First-principles data

Compound, Symmetry, Case, lab value, Theory, Result
Na₃Mn₂NiP₃, P4/nmm, transition: Néel, -, r²SCAN linear response, linear-response Curie–Weiss temperature ΘCW -3071 K; width of the magnon spectrum calculated by linear response 166 meV
bismuth copper oxysulfide (BiCuOS), P4/nmm, -, -, r²SCAN+rVV10, volume per atom 15.8 Å³/atom
GdFeSi₂, Cmcm, -, -, DFT (r2SCAN), modulus of elasticity in shear 71 GPa; modulus of elasticity 176 GPa
K₂HgSn, Cmcm, -, -, DFT (PBE), volume per atom 39.0 Å³/atom
A15 Mo₃Ir, -, -, -, DFT (r2SCAN), D_calc 13.01 g cm⁻³; decomposition energy (negative if stable) 75 meV per atom; cohesion energy 6.10 eV/atom; N(EF) 1.10 per eV per atom
Li₂CdSn, P6₃/mmc, -, -, DFT (r2SCAN), volume per atom 21.8 Å³/atom
NbSiS, P4/nmm, -, -, r²SCAN+rVV10, net magnetic moment μ 0.00 μB/atom
AgMnF₅, P1̄, -, -, r²SCAN+U, E_f -2.18 eV/atom
LaY6Pd3, P63mc, -, -, DFT (PBE), E_f -0.53 eV/atom
Cr₂SbO₆, P3̄1c, -, -, DFT (r2SCAN), maximum local magnetic moment 2.34 μB; volume magnetization μ0M 0.64 T; Fermi-level spin polarization magnitude 100 %; ferromagnetic stabilization energy relative to the lowest competing magnetic order 15 meV per magnetic atom
La₅Zn₁₄, Cmmm, -, -, DFT (PBE), K0 59 GPa
HfGeTe₄, Cmc2₁, -, -, r²SCAN with spin-orbit coupling, valley splitting energy at the top of the valence band with the r2SCAN meta-GGA 0.000 meV
K₂Pt₄Zn₃, Ibam, -, -, DFT (r2SCAN), volume per atom 22.2 Å³/atom
BaPdSi₃, I4̄m2, -, -, DFT (r2SCAN), net magnetic moment μ 0.00 μB/atom
MgAl2Se4, R-3m, -, -, DFT (r2SCAN), E_f -1.14 eV/atom
SrBi₂O₆, P3̄1m, -, optical gap 2.0 eV (diffuse reflectance), hybrid DFT (HSE06), calculated band gap 2.80 eV
Ag2ZnSnS4, I-4, -, -, DFT (r2SCAN), net magnetic moment μ 0.00 μB/atom
Tl₂Ti₂O₇, C2, -, -, hybrid DFT (HSE06), calculated direct gap Eg^dir 3.38 eV; D_calc 5.67 g cm⁻³; decomposition energy (negative if stable) 78 meV per atom
(H₃O)Cl·H₂O, Pm, -, -, optB86b-vdW, E_f -0.96 eV/atom
manganic fluoride (MnF₃), C222₁, element: Li, -, derived from the filling of voids (a learned potential's choice of filling), theoretical specific capacity for lithium insertion 116 mAh/g
α-germanium(II) telluride, -, -, "density 6.2 g/cm³ (rhombohedral, low-temperature, experimental density)", rev-vdW-DF2, D_calc 6.03 g cm⁻³; decomposition energy (negative if stable) -60 meV per atom
Li7Sc2U2N8, I4/mmm, -, -, DFT (r2SCAN), volume per atom 13.5 Å³/atom
TiGeO₃, R3̄, -, -, hybrid DFT (HSE06), calculated direct gap Eg^dir 2.41 eV
calcium hydride iodide (CaHI), P4/nmm, -, -, hybrid DFT (HSE06), calculated band gap 4.03 eV